Computed values

crystal & functional & remark & thermochemical onset at 0 K [eV] \\
\hline
NbF2 + F⁺ + 2e⁻ channel in the electron ionization of gas-phase NbF3 & CCSD(T)//ωB97X-D3(BJ) & not checked against measurements; a ground state's spin is unsure & 22.98 \\
the gas-phase dissociative ionization e⁻ + AsCl3 → AsCl2⁺ + Cl + 2 e⁻ & r2SCAN-D4//ωB97X-D3(BJ) & not checked against measurements & 11.83 \\